DFT results

Calculations on a gallium vacancy near the interface of Al$_2$SiO$_5$ with the (0001) surface of GaN (4.1 Å into the GaN from interface 2, the N face, (000-1), of GaN against Al2SiO5, at a site bonded to 4 N) with r2SCAN meta-GGA (remark: one site in one model; a nearby site is lower; a lower state of another sort isn't counted; the same calculation in HSE06 missed its lab check) yield an E$_t$ − E$_v$ (-2/-3), GaN of 1.81 eV.
Calculations on Al$_2$O$_3$/GaN(0001) interface with a nearby oxygen vacancy (1.1 Å into the amorphous Al2O3 from interface 1, the Ga face, (0001), of GaN against Al2O3) with r2SCAN meta-GGA (remark: one site in one model; includes a wider rearrangement of the stack; a lower structure may be missing; the same calculation in HSE06 missed its lab check) yield an E$_t$ − E$_v$ (+2/0), GaN of 1.80 eV.
Calculations on Si$_3$N$_4$/GaN(1-100) interface with a nearby nitrogen vacancy (1.3 Å into the amorphous Si3N4 from interface 2, at a site bonded to 3 Si) with HISS (remark: one site in one model; the defect moves or rebonds away from this site; not converged with the cell's size; the same calculation in HSE06 missed its lab check) yield an E$_t$ − E$_v$ (+3/+1), GaN of 2.24 eV.
Calculations on the H interstitial at SiO$_2$/polar GaN interfaces (1.2 Å into the GaN from interface 1, the Ga face, (0001), of GaN against SiO2, bonded to 1 N at charge +1, bonded to 1 Ga at charge -1) with TASK (remark: one site in one model; its depth differs with its charge; the same calculation in HSE06 missed its lab check) yield an E$_t$ − E$_v$ (+1/-1), GaN of 1.14 eV.